Mg$_{3}$Cd$_{4}$Zn$_{8}$SnSe$_{16}$ (Pm) by HSEsol -> volume 24.9 Å³ per atom